Within PBEsol+D3(BJ), triclinic AgSe2O5 [P-1] is found to have a calculated widest band gap in the vicinity of the Fermi level of 1.435 eV and a calculated highest occupied to lowest unoccupied eigenvalue gap of 0.000 eV.
Within SG4, the (10-10) surface of CaBi [P63/mmc] (4.2 Å film) (remark: doubtful: it includes the strain energy of another functional's geometry) is found to have a surface energy of 0.55 J m⁻².